When PbCr2O5 [P21/m] is calculated with DFT-PBEsol (remark: not the ground state), the Debye temperature from elastic wave velocities is 330.2 K. We ran DFT (LDA) on PtPd₂Cu [P4/mmm] and found that its Debye temperature from elastic wave velocities is 311.6 K. When Ag7Cu [Pmmm] is calculated with PET-OMAD-S (machine-learned potential), the Debye temperature from elastic wave velocities is 251.7 K. When LiVSe₂ [R3m] is calculated with DFT-PBEsol, the Debye temperature from elastic wave velocities is 386.4 K. When strontium trisulfide [P4̄2₁m] is calculated with DFT-PBEsol, the Debye temperature from elastic wave velocities is 342.1 K. We ran DFT-r2SCAN on ZrNbIr₁₀ [C2/m] and found that its Debye temperature from elastic wave velocities is 422.4 K. When CaTiN2 [Pmmn] is calculated with DFT-r2SCAN, the Debye temperature from elastic wave velocities is 568.4 K. When MgCu₂SnTe₄ [I4̄2m] is calculated with DFT-r2SCAN, the Debye temperature from elastic wave velocities is 205.0 K. When Ta₄Co₃Ir₃Al₆ [C2] is calculated with PET-OMat-S (machine-learned potential), the Debye temperature from elastic wave velocities is 309.4 K. When yttrium niobate [I4₁/amd] is calculated with DFT-r2SCAN, the Debye temperature from elastic wave velocities is 425.1 K. When LuIn2 [P6/mmm] is calculated with DFT-r2SCAN, the Debye temperature from elastic wave velocities is 203.7 K. We ran DFT-HSE06 on KRb₅Cu₂Br₄ [C2/m] (on the lattice of KRb5Au2Br4) and found that its Debye temperature from elastic wave velocities is 132.5 K.